Simulation summary

Task: estimate the r2SCAN result for Zr6NiS2 (P-62m, no. 189).
Answer: width of the hyperbolic region 0.00 eV and average interband dielectric loss factor ε″ over the 800–2500 nm band 43

Q: What does r2SCAN+rVV10 shifted to the HSE06 gap give for Rb3Bi3US8 (R-3m, no. 166)?
A: The long-wavelength limit of the optical refractive index n∞ is 2.39, the high-frequency dielectric constant is 5.73, the 589 nm refractive index is 2.53, the long-wavelength refractive-index anisotropy is 0.225, the birefringence value (Δn) at λ = 589 nm is 0.280 and the direct absorption onset at α = 1 μm⁻¹ is 2.99 eV.